DFT results

ωB97M-V/SMD//B3LYP-D4 gives intermediate IM2 in the attack of H3PO4 on Ga(OH)2(H2O)-AsH2 (a molecular model of GaAs) leading to Ga–As cleavage in water (3 further explicit waters, etchant at 1 mol/L, a path on which the metal first binds the new group; at this point: with the bond whole and a new group other than water on the metal) a bond order (Wiberg) of the Ga–As linkage to the departing fragment of 0.48 and a partial charge on the leaving arsenic from intrinsic atomic orbital analysis of 0.32 e.